First-principles data

Q: What does r2SCAN+rVV10 give for one He atom in a-CaMgSi2O6 (at rest in the lowest-energy site of one cell, centered 2.59 Å from the nearest atom of the pristine glass, shortest contact He–Ca 2.60 Å) (remark: a learned potential made the glass)?
A: The Bader charge of He is -0.02 e, the largest displacement of an atom of the glass is 0.03 Å and the strain energy of the glass is 0.00 eV.

Task: estimate the r2SCAN+rVV10 result for one He atom in amorphous SiOₓ with x = 1.5 (modelled as Si44O66) (at one cell's bottleneck, in a ring of 7 Si and 5 O atoms, centred 2.28 Å from the nearest atom of the undisturbed glass, closest contact He to O 2.38 Å, at the transition state) (remark: the glass is a bond-switching model).
Answer: Bader charge of He -0.02 e, largest displacement of an atom of the glass 0.22 Å and strain energy of the glass 0.03 eV

Task: estimate the r2SCAN+rVV10 result for one He atom in a-In2O3 (at rest in the lowest-energy site of one cell, centered 2.16 Å from the nearest atom of the pristine glass, shortest contact He–O 2.27 Å) (remark: a learned potential made the glass).
Answer: Bader charge of He -0.04 e, largest displacement of an atom of the glass 0.11 Å and strain energy of the glass 0.05 eV

Q: What does r2SCAN give for He trapped at a vacancy of Ni in AlNi3 (Pm-3m) (He with 4 Al and 8 Ni neighbors) (remark: run without spin, though r2SCAN would give the crystal moments)?
A: The Bader charge of He is -0.12 e and the Bader volume of He is 5.0 Å³.

Q: What does r2SCAN give for He_i in Al3Ni2 (P-3m1) (most stable position, He coordination: 8 Al + 6 Ni)?
A: The Bader charge of He is -0.14 e and the Bader volume of He is 5.1 Å³.